* LaIrAuAl5 (Imm2), (100) surface plane, thickness t = 10.3 Å: r²SCAN density of states within about 0.2 eV of the Fermi energy 0.428 states/eV per atom
* RuCoCu (P-3m1), (10-10) surface plane, thickness t = 4.5 Å: r²SCAN density of states within about 0.2 eV of the Fermi energy 0.969 states/eV per atom, near-EF spin polarization -4.84 %, largest single-site spin moment (m_max) 1.941 μ_B
* HfWN (P3m1): r²SCAN+D3(BJ) density of states within about 0.2 eV of the Fermi energy 0.299 states/eV per atom, average vF 6.526 10⁵ m/s
* MnPt5Ni6 (Cmmm), (010) surface, 16.8 Å film: PBEsol density of states within about 0.2 eV of the Fermi energy 1.577 states/eV per atom, near-EF spin polarization -23.55 %, largest single-site spin moment (m_max) 3.328 μ_B
* Sc3Sn (Pm-3m): rev-vdW-DF2 density of states within about 0.2 eV of the Fermi energy 1.946 states/eV per atom, average vF 1.943 10⁵ m/s
* Sc2SiSe (R-3m), (11-20) surface plane, thickness t = 11.3 Å: HSE12s density of states within about 0.2 eV of the Fermi energy 0.209 states/eV per atom
* Ca3Sn (P6_3/mmc): optB88-vdW density of states within about 0.2 eV of the Fermi energy 0.319 states/eV per atom
* AgCu2 (P3_112), (11-20) surface plane, thickness t = 8.4 Å: PBEsol density of states within about 0.2 eV of the Fermi energy 0.288 states/eV per atom